Simulation summary

β-TeO2 (Pbca) | a calculation of effective masses (r2SCAN on HSE06+D3's structure, without spin-orbit coupling) | splitting between the top two valence bands at the VBM 0.30 eV
rutile-type CaBr2 (P42/mnm) | a calculation of effective masses (r2SCAN on HSE06's structure, without spin-orbit coupling) | splitting between the top two valence bands at the VBM 0.28 eV
orthorhombic GaTeCl (Pbca) | a calculation of effective masses (r2SCAN on HSE06+D3's structure, without spin-orbit coupling) | splitting between the top two valence bands at the VBM 0.05 eV
orthorhombic CdNa2GeO4 (Pmn21) | a calculation of effective masses (r2SCAN on HSE06's structure, without spin-orbit coupling) | splitting between the top two valence bands at the VBM 0.23 eV
tetragonal GaLiO2 (P41212) | a calculation of effective masses (r2SCAN on HSE06's structure, without spin-orbit coupling) | splitting between the top two valence bands at the VBM 0.09 eV
Zn2AlPN4 (Pmn21) | a calculation of effective masses (r2SCAN on HSE06's structure, without spin-orbit coupling) | splitting between the top two valence bands at the VBM 0.24 eV